r2SCAN run on ScNi2Zn10 (Cmcm) finished: formation enthalpy = -0.25 eV/atom
r2SCAN run on orthorhombic Zr₃Ta (Cmcm, #63) finished: interband part of Im ε(ω) at a photon energy of 0.5 eV = 110, interband part of Im ε(ω) at a photon energy of 0.75 eV = 71, interband part of Im ε(ω) at a photon energy of 1 eV = 52, interband part of Im ε(ω) at a photon energy of 1.25 eV = 37, interband part of Im ε(ω) at a photon energy of 1.5 eV = 29, interband part of Im ε(ω) at a photon energy of 2 eV = 17
r2SCAN run on hexagonal La2O2S (P-3m1) finished: avg. Bader vol. (La) = 19.6 Å³, avg. Bader vol. (O) = 15.4 Å³, avg. Bader vol. (S) = 29.3 Å³
r2SCAN run on monoclinic Sc₂Rh₂GaAl₃ (Cm, #8) finished: unscreened plasma energy of the conduction electrons = 4.54 eV, smallest principal value of unscreened ħω_p = 4.35 eV, first (lowest) plasmon energy = 15.62 eV, localized surface plasmon resonance quality factor −ε1/ε2 at 633 nm = 0.23, αs (opaque sample) = 40 %, light transmittance τv of a 10 nm layer = 31 %
r2SCAN run on orthorhombic Y₂In₃ (Fdd2, #43) finished: elastic stiffness constant C44 = 38.6 GPa, elastic stiffness constant C55 = 39.4 GPa, elastic stiffness constant C66 = 23.4 GPa
HSE06 run on orthorhombic Cs₂SiP₂ (Ibam, #72) finished: calculated direct band gap = 2.36 eV, calculated band gap with SOC = 2.04 eV
r2SCAN+rVV10 run on CaY2Se2S2 (P2/m) finished: distance to the convex hull = 38 meV atom⁻¹, cohesive energy (E_coh) = 5.52 eV/atom, mass per unit volume = 3.91 g/cm³
r2SCAN run on monoclinic ordered Hf₀.₅Ti₁.₅N (C2/m, #12) finished: avg. Bader vol. (Hf) = 12.9 Å³, avg. Bader vol. (Ti) = 14.3 Å³, avg. Bader vol. (N) = 11.7 Å³